DFT-PBE gives NbPtS4 (space group P2/m) (with the lattice vectors of NbPtSe4) a density of states within about 0.2 eV of the Fermi level of 0.571 states/eV per atom.